First-principles data

DD-PBE0 on HSE06 geometries predicts that the Sc_Mg-Ti_Mg complex in MgO (charge +1, spin 1, about C2v symmetry, nucleus: Sc with 6 O at 2.10 to 2.13 Å, part of the defect, 2.88 Å from the atom with the most spin) (remark: transition-metal guests' couplings missed their lab check) has a ⁴⁵Sc isotropic hfc constant of -8.41 MHz and an axial ⁴⁵Sc HFC parameter b (A_∥ = A_iso + 2b) of -2.32 MHz. DD-PBE0 on HSE06 geometries predicts that the Mg_Hf-Sc_Hf complex in ferroelectric orthorhombic HfO2 (charge 0, spin 1/2, about C1 symmetry, nucleus: Sc with 6 O at 2.02 to 2.26 Å, part of the defect, 4.17 Å from the atom with the most spin) (remark: transition-metal guests' couplings missed their lab check; a lower, rearranged state exists; the electron may be partly the host's own) has a ⁴⁵Sc isotropic hfc constant of -0.35 MHz and an axial ⁴⁵Sc HFC parameter b (A_∥ = A_iso + 2b) of 0.46 MHz. PBEsol on HSE06 geometries gives the Hf_Al-Sc_Al complex in AlN (charge -1, spin 1, about Cs symmetry, nucleus: Sc with 4 N at 2.09 to 2.15 Å, part of the defect, 2.79 Å from the atom with the most spin) (remark: transition-metal guests' couplings missed their lab check; the orbital term is left out, and may be large) a ⁴⁵Sc isotropic hfc constant of 5.02 MHz and an axial ⁴⁵Sc HFC parameter b (A_∥ = A_iso + 2b) of 8.12 MHz. PBEsol on HSE06 geometries predicts that the Ga_Si-Sc_Si complex in 4H-SiC (space group P63mc, #186) (4H polytype, charge -1, spin 1/2, on the hexagonal site of Si and the quasi-cubic site of Si, about Cs symmetry, nucleus: Sc with 4 C at 2.10 to 2.17 Å, part of the defect, 2.12 Å from the atom with the most spin) (remark: transition-metal guests' couplings missed their lab check) has a ⁴⁵Sc isotropic hfc constant of 1.13 MHz and an axial ⁴⁵Sc HFC parameter b (A_∥ = A_iso + 2b) of 27.6 MHz.